Simulation summary

* chalcopyrite-type LiPN₂: HSE06 calculated E_g^dir 6.04 eV